Simulation summary

Intact adsorbed C2H4 on beta-Si<sub>3</sub>N<sub>4</sub> (0001) (clean surface) (at a coverage of 0.67/nm²) was studied in r2SCAN on r2SCAN+rVV10 geometries (remark: the surface is metastable, as it has a lower form), where its change in vacuum level on adsorption (after minus before) equals -0.32 eV.

Within r2SCAN on r2SCAN+rVV10 geometries, intact adsorbed HfCl4 on hydroxylated monoclinic HfO2(-111), with 2.3 terminal OH, 2.3 bridging OH and 2.3 H2O per nm² (coverage 0.76 per nm²) (remark: a bond of the surface opens) is found to have a change in vacuum level on adsorption (after minus before) of 0.98 eV.